non-crystalline Hf₂Si₂O₅N₂, reaction Si-O + HBr → Si-Br + H-O of one molecule with one Si-O bond, at one 1.6 Å bond picked for a low transition state and for a low product, with the attacked Si bonded to 3 O and 1 N, and the leaving O to 1 Si and 1 Hf at an angle of 137° to the bond by r2SCAN on r2SCAN+rVV10 geometries (remark: barely checked against measurements; a learned potential made the glass; other bonds change too; probably about 0.2 eV too low, to judge by coupled cluster on molecules; the search is unsure in glasses with a metal; the highest of 2 saddles; includes the molecule's move from another atom, where it may react more easily; the attacked bond doesn't fully break) => energy barrier relative to the most stable pre-reaction complex at the bond 0.42 eV
F-covered Si(110) with one adatom bound to each topmost Si, etch step (*Si)(*SiF)2SiF + F2(g) → (*Si)(*SiF)SiF2 + *SiF2 (F2 breaking the Si-Si chain bond), periodic slab with a lateral area of 1.25 nm² by HSE06-D3(BJ)//r2SCAN+rVV10 with a CCSD(T) cluster correction (remark: r2SCAN+rVV10 missed its lab check on barriers; a lower path may exist; for an etchant aimed at that atom, though a free one may go elsewhere) => E_act (adsorbed reactants → TS) 0.40 eV, TS energy relative to isolated reactants 0.32 eV, ΔE‡_overall (maximum of E_j − E_i with state j after state i) 0.40 eV
otherwise clean Si(001)-2×1, with its top layer of Ge, reaction C3H7* → H* + C3H6(g) (β-hydride elimination; the group's β H atom goes to a surface Ge atom that is two bonds from its site) at the two atoms of one dimer (Ge-C3H7 and Ge-H), 2.36 nm² cell by RPBE//r2SCAN+rVV10 (remark: not checked against measurements; a spin crossing wasn't calculated; a state with two lone dangling bonds may have a lower, spin-polarized form) => activation energy 1.55 eV, reverse activation barrier E_a,r with respect to the adsorbed products 0.38 eV, overall activation energy (maximum energy increase from any state to any later state, including desorption) 1.55 eV
bare Ge(100), with buckled dimers (p(2×2)), reaction Zr(NMe2)4 → Zr(NMe2)3* + NMe2* (dissociative adsorption), 1.28 nm² slab cell by r2SCAN+rVV10 (remark: this method missed its lab check on barriers; crowded by its periodic images; the saddle may be that of another motion) => barrier height referenced to the adsorbed state 0.41 eV, E_TS relative to separated reactants -2.71 eV, reverse barrier 0.04 eV
α-cristobalite SiO2(101) with 2.4 OSiMe3 and 2.4 OH per nm², etch step (*O)Si(CH3)3 + HF(g) + HF(g) → (*O)SiF(CH3)2 + CH4(g) + HF(g) (HF replacing CH3, with a second HF as the proton's relay), 1.63 nm² cell by rev-vdW-DF2//r2SCAN+rVV10 (remark: r2SCAN+rVV10 missed its lab check on barriers; a higher saddle may lie on the way) => E(TS) − E(adsorbed state) 1.80 eV, transition state energy with respect to the separated reactants 0.46 eV, reverse barrier height referenced to the adsorbed products 2.58 eV, overall energy barrier, desorption included (largest energy rise from any state to any later state) 1.80 eV
hydrogen-terminated InN(0001̄) surface, reaction GaCl3(g) + H* → GaCl2* + HCl(g) (exchange with a surface group; the molecule's Cl atom bonds to the surface group's H atom, and the rest of the molecule stays on the surface) at a surface N atom, 0.75 ML H coverage, 1.30 nm² surface cell by HSE06-D3(BJ)//r2SCAN+rVV10 (remark: not checked against measurements; the saddle may be that of another motion) => barrier height referenced to the adsorbed state 3.12 eV, E_TS relative to separated reactants -0.67 eV, reverse barrier from an intermediate 0.35 eV, overall activation energy, largest rise from any state to a later one, with desorption included 3.41 eV
non-crystalline InGaZnO₄ bearing 6.9 surface OH groups per nm², reaction O-SnCl3* + H2O → O-SnCl2(OH)* + HCl (co-reactant's ligand exchange; following O-H* + SnCl4 → O-SnCl3* + HCl; the grafted Sn is bonded to one O and one OH of the surface), periodic cell with a 1.16 nm² cross section by HSE06-D3(BJ)//r2SCAN+rVV10 (remark: r2SCAN+rVV10 missed its lab check on barriers; a higher saddle may lie on the way; no saddle was found; one patch of a glass that a learned potential made; other bonds change too) => E_act (adsorbed reactants → TS) 1.38 eV
SiOₓ glass (x = 1.75, simulated as Si₄₀O₇₀), reaction Si-O + HBr → Si-Br + H-O of one molecule with one Si-O bond, for the bond with the lowest-energy transition state found by rev-vdW-DF2 on r2SCAN+rVV10 geometries (remark: barely checked against measurements; the glass is a bond-switching model; probably about 0.2 eV too low, to judge by coupled cluster on molecules) => energy barrier relative to the most stable pre-reaction complex at the bond 0.38 eV
otherwise clean InP(110) surface, reaction Al(CH3)2* → AlCH3* + CH3* (decomposition of an adsorbed fragment; the group's CH3 moves to a surface In atom that is bonded to its site, and its Al atom bonds to a surface P atom that is two bonds from its site) at two bonded surface atoms (In-CH3 and P-Al(CH3)2), 1.47 nm² slab cell by ωB97M-V//r2SCAN+rVV10 (remark: r2SCAN+rVV10 missed its lab check on barriers; the surface rearranged as it relaxed) => activation energy relative to the initial point of the path 0.73 eV, reverse barrier 0.28 eV
α-Al₂O₃(0001) hydroxylated to 15.3 bridging OH/nm², reaction O-ZrCl3* + H2O → O-ZrCl2(OH)* + HCl (co-reactant's ligand exchange; following O-H* + ZrCl4 → O-ZrCl3* + HCl; the grafted Zr is bonded to one O and two OH of the surface), periodic cell with a 1.37 nm² cross section by HSE06-D3(BJ)//r2SCAN+rVV10 (remark: r2SCAN+rVV10 missed its lab check on barriers) => E_act (adsorbed reactants → TS) 0.79 eV, TS energy relative to isolated reactants 0.05 eV, reverse activation barrier E_a,r with respect to the adsorbed products 0.15 eV, overall activation energy (maximum energy increase from any state to any later state, including desorption) 1.22 eV
W(110) at a terrace loading of 0.9 Cl/nm², etch step *WCl2 + *Cl → WCl3(g) (the W is an adatom, and takes Cl from the terrace), lateral cell area of 1.13 nm² by r2SCAN+rVV10 (remark: not checked against measurements; a higher saddle may lie on the way) => activation energy 1.43 eV, reverse barrier height referenced to the adsorbed products 0.43 eV
bare Pt(111), reaction MoF6 → MoF5* + F* (dissociative adsorption), 1.07 nm² cell by r2SCAN+rVV10 (remark: this method missed its lab check on barriers; a structure isn't fully relaxed; its electronic state is in doubt; no saddle was found) => barrier height referenced to the adsorbed state 0.78 eV, overall barrier height, largest energy difference between any state and a later, higher one 0.78 eV
β-Si3N4(0001) with 6.0 OH and 6.0 NH per nm², etch step (*N)SiF3 + HF(g) + H2O(g) → *NH + H2O(g) + SiF4(g) (HF breaking the last Si-N back bond, with H2O as the proton's relay; once the site has reacted with 2 HF), 1.50 nm² cell by HSE06-D3(BJ)//r2SCAN+rVV10 (remark: r2SCAN+rVV10 missed its lab check on barriers; the adsorbed state has already changed a bond; the reference surface relaxed to a lower form; the surface is metastable, as it has a lower form) => E_act (adsorbed reactants → TS) 1.53 eV
non-crystalline Si₂N₂O, reaction Si-O + CH3OH → Si-OCH3 + H-O of one molecule with one Si-O bond, one typical bond, r = 1.64 Å, θ(Si–O–Si) = 128°, nearest neighbors of attacked Si: 1 O and 3 N, of leaving O: 2 Si by r2SCAN+rVV10 (remark: barely checked against measurements; a learned potential made the glass; other bonds change too; probably about 0.2 eV too low, to judge by coupled cluster on molecules; includes the molecule's move from another atom, where it may react more easily; the attacked bond doesn't fully break) => energy barrier relative to the most stable pre-reaction complex at the bond 2.89 eV
AlN(10-10), with one NH2 on each top Al and one H on each top N, reaction N-AlCl2* + N2H4 → N-AlCl(NHNH2)* + HCl (co-reactant's ligand exchange; following N-H* + AlCl3 → N-AlCl2* + HCl; the grafted Al is bonded to one N and two NH2 of the surface), 0.93 nm² cell by ωB97M-V//r2SCAN+rVV10 (remark: r2SCAN+rVV10 missed its lab check on barriers; a higher saddle may lie on the way) => activation energy (largest minimum-to-saddle rise) 1.04 eV, E_TS relative to separated reactants 0.38 eV
non-crystalline HfF₄, ligand transfer F* + TiCl4 → Cl* + TiFCl3, which hands Cl to a top Hf atom (originally bonded to 6 F), lateral cell area of 1.39 nm² by HSE06-D3(BJ)//r2SCAN+rVV10 (remark: r2SCAN+rVV10 missed its lab check on barriers; a higher saddle may lie on the way; a lower path may exist; one site of one small amorphous model) => E(TS) − E(adsorbed state) 0.11 eV, transition state energy with respect to the separated reactants -0.77 eV, reverse barrier height referenced to the adsorbed products 0.06 eV
clean Si(001)-2×1, strained by +1.5% in its plane, reaction Pb (adatom) + Si (top layer) → Pb (top layer) + Si (adatom) (an adatom's exchange into the top layer), 2.44 nm² cell by RPBE//r2SCAN+rVV10 (remark: not checked against measurements; a bare dimer is flat rather than buckled in some state; a structure isn't fully relaxed; its electronic state is in doubt; on this stretched face a flat dimer may be lower) => activation energy 1.78 eV, reverse barrier 1.20 eV
diamond(100)-(2×1) surface whose dimer atoms each carry one H, etch step H(g) → H (on its neighbour C), with the surface's C-C parted (the first reaction of H• near the C-C back bond of (*C)2(*CH)CH), lateral cell area of 1.01 nm² by rev-vdW-DF2//r2SCAN+rVV10 (remark: r2SCAN+rVV10 missed its lab check on barriers; another bond may react more easily; semilocal DFT tends to lower or remove radicals' barriers) => E(TS) − E(adsorbed state) 1.39 eV, transition state energy with respect to the separated reactants 1.29 eV, reverse barrier 0.71 eV, maximum energy climb along the reaction path, from any state to a later one 1.39 eV
clean (001) surface of germanium with 2×1 periodicity, reaction SbH3(g) → SbH2* + H* (dissociative adsorption; SbH2 goes to the Ge atom and H to the Sn atom) at neighbouring atoms of two dimers in one row (bare Ge and bare Sn), 2.56 nm² slab cell by rev-vdW-DF2//r2SCAN+rVV10 (remark: r2SCAN+rVV10 missed its lab check on barriers; a barrierless path may exist) => barrier height referenced to the adsorbed state 0.45 eV, E_TS relative to separated reactants -0.16 eV, reverse barrier 0.85 eV
non-crystalline HfO₂ bearing 6.7 surface OH groups per nm², reaction O-H* + AlMe2Cl → O-AlMeCl* + CH4 (first ligand exchange), periodic cell with a 1.19 nm² cross section by RPBE//r2SCAN+rVV10 (remark: r2SCAN+rVV10 missed its lab check on barriers; one patch of a glass that a learned potential made; other bonds change too) => E_act (adsorbed reactants → TS) 0.79 eV, TS energy relative to isolated reactants -0.44 eV, reverse activation barrier E_a,r with respect to the adsorbed products 1.93 eV
hydrogenated amorphous silicon, with 10% H (modelled as H12Si108), reaction Si-H + HBr → Si-Br + H2 of one molecule with one Si-H bond, at one 1.49 Å bond picked for a low transition state, with the attacked Si bonded to H at 1.49, Si at 2.37, Si at 2.42 and Si at 2.48 Å, and the leaving H to 1 Si by r2SCAN on r2SCAN+rVV10 geometries (remark: barely checked against measurements; a learned potential made the glass; other bonds change too; probably about 0.2 eV too low, to judge by coupled cluster on molecules; the highest of 3 saddles; a higher saddle may lie on the way; the gap nearly closes, so one determinant may be unreliable) => energy barrier relative to the most stable pre-reaction complex at the bond 0.47 eV
Si₂₈B₂₄N₅₄C₈H₁₀ model of amorphous SiBCN with 8 at.% hydrogen, reaction Si-C + CH3OH → Si-OCH3 + H-C of one molecule with one Si-C bond, one site chosen for a low TS energy: bond length 1.82 Å, Si under attack bound to 3 N and 1 C, departing C bound to 1 B and 2 Si at 106° and 133° from the bond by r2SCAN+rVV10 (remark: barely checked against measurements; the glass is a bond-switching model; other bonds change too; this glass's gap and easiest reactions may be those of defects; probably about 0.2 eV too low, to judge by coupled cluster on molecules; the attacked bond doesn't fully break) => energy barrier relative to the most stable pre-reaction complex at the bond 0.71 eV
non-crystalline Ga₂O₃, reaction Ga-O + NH3 → Ga-NH2 + H-O of one molecule with one Ga-O bond, at one 1.79 Å bond selected for low transition-state and product energies, attacked Ga coordinated by 4 O, leaving O by 2 Ga, Ga–O–Ga angle 103° by r2SCAN on r2SCAN+rVV10 geometries (remark: barely checked against measurements; a learned potential made the glass; other bonds change too; probably about 0.2 eV too low, to judge by coupled cluster on molecules; the search is unsure in glasses with a metal; the attacked bond doesn't fully break) => energy barrier relative to the most stable pre-reaction complex at the bond 0.86 eV
anatase TiO₂(101) without adsorbates, reaction N2H4 → NHNH2* + H* (dissociative adsorption), periodic cell with a 1.16 nm² cross section by rev-vdW-DF2//r2SCAN+rVV10 (remark: r2SCAN+rVV10 missed its lab check on barriers; a higher saddle may lie on the way) => E_act (adsorbed reactants → TS) 1.01 eV, TS energy relative to isolated reactants -0.31 eV, reverse barrier 0.13 eV
LaF₃ surface with (0001) orientation, ligand transfer F* + AlCl(CH3)2 → CH3* + AlFCl(CH3), which hands CH3 to a top La atom (originally bonded to 9 F; already with 2 CH3 in place of as many F), lateral cell area of 1.33 nm² by HSE06-D3(BJ)//r2SCAN+rVV10 (remark: r2SCAN+rVV10 missed its lab check on barriers; a higher saddle may lie on the way) => E(TS) − E(adsorbed state) 2.12 eV, transition state energy with respect to the separated reactants 0.18 eV, reverse barrier height referenced to the adsorbed products 1.30 eV
amorphous LaAlO3, reaction Al-O + NH3 → Al-NH2 + H-O of one molecule with one Al-O bond, at one 1.78 Å bond picked for a low transition state, with the attacked Al bonded to 4 O, and the leaving O to 2 Al and 2 La at angles of 99°, 109° and 136° to the bond by PBE0-D3(BJ) on r2SCAN+rVV10 geometries (remark: barely checked against measurements; a learned potential made the glass; other bonds change too; probably about 0.2 eV too low, to judge by coupled cluster on molecules; the search is unsure in glasses with a metal) => energy barrier relative to the most stable pre-reaction complex at the bond 0.34 eV
clean (110) face of InSb, reaction Zn(C2H5)2(g) → ZnC2H5* + C2H5* (dissociative adsorption; ZnC2H5 goes to the Sb atom and C2H5 to the In atom) at two bonded surface atoms (bare In and bare Sb), 1.80 nm² slab cell by r2SCAN+rVV10 (remark: this method missed its lab check on barriers) => barrier height referenced to the adsorbed state 0.48 eV, E_TS relative to separated reactants -0.44 eV, reverse barrier 0.59 eV, overall barrier height, largest energy difference between any state and a later, higher one 0.48 eV
non-crystalline GaF₃, ligand transfer F* + SiCl4 → Cl* + SiFCl3, which hands Cl to a top Ga atom (originally bonded to 5 F), lateral cell area of 1.39 nm² by ωB97M-V//r2SCAN+rVV10 (remark: r2SCAN+rVV10 missed its lab check on barriers; one site of one small amorphous model) => E(TS) − E(adsorbed state) 0.42 eV, transition state energy with respect to the separated reactants -0.10 eV, reverse barrier height referenced to the adsorbed products 1.26 eV, overall energy barrier, desorption included (largest energy rise from any state to any later state) 0.43 eV